Formula & Space group & System & Theory & Remark & Result \\
\hline
ZrLaSi & P4/nmm, no. 129 & - & hybrid DFT (HSE06) & - & density of states within about 0.2 eV of the Fermi energy 0.912 states/eV per atom \\
Sn$_2$NbS$_4$Se$_2$ & C2/m, no. 12 & sheet, 2 layers thick & HISS & - & density of states within about 0.2 eV of the Fermi energy 0.135 states/eV per atom \\
Sc2InS & R-3m & (11-20) surface, 3.5 Å film & DFT (PBEsol) & - & density of states within about 0.2 eV of the Fermi energy 1.170 states/eV per atom \\
ZnCu$_2$PdY$_4$ (11$\bar{2}$0) surface & R$\bar{3}$m, no. 166 & 12.2 Å thick layer & r2SCAN+rVV10 & - & density of states within about 0.2 eV of the Fermi energy 0.728 states/eV per atom \\
TiCoNi4Al4 & Cm & (010) surface, 4.1 Å film & DFT (PBEsol) & - & density of states within about 0.2 eV of the Fermi energy 0.740 states/eV per atom \\
Ni$_2$PdPt (11$\bar{2}$0) surface & R3m, no. 160 & 6.7 Å thick layer & hybrid DFT (HSE06) & - & density of states within about 0.2 eV of the Fermi energy 0.296 states/eV per atom; spin polarization ratio near the Fermi energy -2.36 %; largest single-site spin moment (m$_{max}$) 1.438 μ_B \\
Au$_4$PtY$_5$ (1 0 1) surface & P4/mmm, no. 123 & 10.4 Å thick layer & hybrid DFT (HSE06) & - & density of states within about 0.2 eV of the Fermi energy 0.526 states/eV per atom \\
Cu$_2$PtCo & I$\bar{4}$m2, no. 119 & - & SCAN+rVV10 & doubtful: the run may have ended in a false, metastable or unconverged electronic or spin state & density of states within about 0.2 eV of the Fermi energy 1.032 states/eV per atom; ⟨v$_F$⟩ 2.582 10⁵ m/s; spin polarization ratio near the Fermi energy -75.01 %; largest single-site spin moment (m$_{max}$) 2.154 μ_B \\